Calculated properties

- La2RhGe [Amm2]: vdW-DF3-opt2 density of states within about 0.4 eV of the Fermi energy 0.826 states/eV per atom
- TaMo3S6Se2 [P-6m2], Cl substituting for Se, 1 in 8: rVV10 density of states within about 0.4 eV of the Fermi energy 0.170 states/eV per atom